formation of [TaCl2(OH)4]⁻ from [TaOCl(OH)3(H2O)]⁻, Cl⁻ and H⁺ in aqueous solution with release of H2O by ωB97M-V/C-PCM//B3LYP-D4 with no outer waters and a literature proton hydration energy (remark: not checked against measurements, and ωB97M-V/SMD's mean absolute error on binding constants is 8.1 log units) → log10 of the equilibrium constant at 25 °C 4.6
aqueous equilibrium [TeCl(OH)3(H2O)2] + Cl⁻ + H⁺ ⇌ [TeCl2(OH)2(H2O)] + 2 H2O by ωB97M-V/C-PCM//B3LYP-D4 with no outer waters and a literature proton hydration energy (remark: not checked against measurements, and ωB97M-V/SMD's mean absolute error on binding constants is 8.1 log units) → log10 of the equilibrium constant at 25 °C -0.4
aqueous equilibrium [Sb(OH)3] + H3PO4 + H2O ⇌ [Sb(H2PO4)(OH)2(H2O)2], ligand, in any protonation state: phosphate by LC-ωPBE-D3(BJ)/SMD//B3LYP-D4 with no outer waters (remark: not checked against measurements, and ωB97M-V/SMD's mean absolute error on binding constants is 8.1 log units) → log10 of the equilibrium constant at 25 °C 1.2
aqueous complexation of [Sb(OH)3] by C2H5NO2 to produce [Sb(C2H4NO2)(OH)2(H2O)], ligand, in any protonation state: glycinate by PBE0-D3(BJ)/SMD//B3LYP-D4 with no outer waters (remark: not checked against measurements, and ωB97M-V/SMD's mean absolute error on binding constants is 8.1 log units) → log10 of the equilibrium constant at 25 °C -2.9